Calculated properties

ErNiO3 (Pnma) | r2SCAN | crystal density: 8.84 g cm⁻³ | formation energy ΔE$_{cp}$ relative to the most competing phases: -50 meV per atom
Fe8Ga (I4/mmm) | r2SCAN | crystal density: 7.97 g cm⁻³ | formation energy ΔE$_{cp}$ relative to the most competing phases: 18 meV per atom | atomization energy per atom: 4.50 eV/atom | total density of states (TDOS) at E$_{F}$: 0.54 per eV per atom
SrZn$_{2}$O$_{3}$ (Immm) | r2SCAN | crystal density: 5.99 g cm⁻³ | formation energy ΔE$_{cp}$ relative to the most competing phases: 33 meV per atom | atomization energy per atom: 4.27 eV/atom
beta-tantalum metal (P4$_{2}$/mnm) | r2SCAN | crystal density: 16.30 g cm⁻³ | formation energy ΔE$_{cp}$ relative to the most competing phases: -10 meV per atom | atomization energy per atom: 7.97 eV/atom | total density of states (TDOS) at E$_{F}$: 0.69 per eV per atom; vs experiment: density = 16.326 g/cm³ (β); Ta (Im-3m): cohesive energy = 8.1 eV per atom (0 K)
Zr$_{2}$CoCuGe$_{2}$ (Pmc2$_{1}$) | r2SCAN | crystal density: 7.83 g cm⁻³ | formation energy ΔE$_{cp}$ relative to the most competing phases: 12 meV per atom | atomization energy per atom: 5.28 eV/atom | total density of states (TDOS) at E$_{F}$: 0.25 per eV per atom
V$_{3}$Zn$_{2}$N (P4$_{1}$32) | r2SCAN | crystal density: 7.13 g cm⁻³ | formation energy ΔE$_{cp}$ relative to the most competing phases: -40 meV per atom | atomization energy per atom: 4.27 eV/atom | total density of states (TDOS) at E$_{F}$: 0.27 per eV per atom
Ca3Pt2Ge3 (Cmcm) | r2SCAN | crystal density: 7.18 g cm⁻³ | formation energy ΔE$_{cp}$ relative to the most competing phases: 12 meV per atom | atomization energy per atom: 4.57 eV/atom | total density of states (TDOS) at E$_{F}$: 0.46 per eV per atom
Na$_{3}$Fe$_{4}$CrO$_{9}$ (C2/c) | r2SCAN+rVV10 | crystal density: 3.91 g cm⁻³ | atomization energy per atom: 4.98 eV/atom
Cd8Zn3ReTe12 (P1) | r2SCAN+rVV10 | crystal density: 5.97 g cm⁻³ | atomization energy per atom: 2.57 eV/atom
LaCOB (Cm) | r2SCAN | crystal density: 3.52 g cm⁻³ | formation energy ΔE$_{cp}$ relative to the most competing phases: 1 meV per atom | atomization energy per atom: 6.49 eV/atom
Au$_{2}$Ga$_{2}$Sb (P6$_{3}$/mmc) | r2SCAN | crystal density: 10.38 g cm⁻³ | formation energy ΔE$_{cp}$ relative to the most competing phases: 56 meV per atom | atomization energy per atom: 3.15 eV/atom | total density of states (TDOS) at E$_{F}$: 0.34 per eV per atom
LiCuP (C2/m) | r2SCAN | crystal density: 4.04 g cm⁻³ | formation energy ΔE$_{cp}$ relative to the most competing phases: 102 meV per atom | atomization energy per atom: 3.35 eV/atom | total density of states (TDOS) at E$_{F}$: 0.17 per eV per atom
Cr$_{3}$Al (Pm-3n) | r2SCAN | crystal density: 5.23 g cm⁻³ | atomization energy per atom: 3.51 eV/atom | total density of states (TDOS) at E$_{F}$: 0.37 per eV per atom
ScHf$_{2}$N$_{3}$ (P-3m1) | r2SCAN | crystal density: 10.69 g cm⁻³ | formation energy ΔE$_{cp}$ relative to the most competing phases: 11 meV per atom | atomization energy per atom: 7.26 eV/atom | total density of states (TDOS) at E$_{F}$: 0.24 per eV per atom
Pr$_{2}$W$_{3}$O$_{12}$ (C2/c) | r2SCAN | crystal density: 6.74 g cm⁻³ | formation energy ΔE$_{cp}$ relative to the most competing phases: -8 meV per atom; vs experiment: density = 6870 kg/m³
AgZn2AlSe4 (I-4) | r2SCAN+rVV10 | crystal density: 5.17 g cm⁻³ | formation energy ΔE$_{cp}$ relative to the most competing phases: 20 meV per atom | atomization energy per atom: 3.38 eV/atom